According to DFT-PBEsol, FeRu [Pm-3m] has a density of electronic states g(E) within roughly 0.2 eV on either side of the Fermi level of 1.418 states/eV per atom, an avg. Fermi velocity v_F of 3.664 10⁵ m/s, a near-E_F spin polarization of -13.70 % and a max. atomic spin moment m_s of 2.498 μ_B.